- BaSrBi4O12 (C2/m), +1.6% biaxial strain in the (001) plane, other dimensions held: DFT (PBEsol) m_h* (harmonic average over directions) 4.041 m_0, strain energy 3.818 meV/atom, average in-plane normal stress (+ tensile, − compressive) 2.571 GPa
- BiNbO4 (C2/c, No. 15): r2SCAN meta-GGA m_h* (harmonic average over directions) 0.756 m_0
- CsCl-type CsBr (Pm-3m, No. 221), -2.4% biaxial strain parallel to (110): EV93 (remark: doubtful) m_h* (harmonic average over directions) 1.468 m_0
- LaLuAl2O6 (P-3m1, No. 164): DFT (PBEsol) m_h* (harmonic average over directions) 1.916 m_0, optical transition energy (median) 9.598 eV